DFT results

Task: estimate the HSE06 hybrid DFT result for Bi on Si's site in diamond cubic Si [Fd-3m] (charge 0, spin 1/2, about Td symmetry, nucleus: Bi with 4 Si at 2.63 Å, part of the defect, 2.63 Å from the atom with the most spin) (remark: the cell is far too small for this state; the isotropic part lacks core polarization).
Answer: A_iso(²⁰⁹Bi) 3286 MHz and b for ²⁰⁹Bi (A∥ = a + 2b) 0.00 MHz